InB2Sb2As in Imm2
functional: DFT-PBEsol
bulk modulus: 84 GPa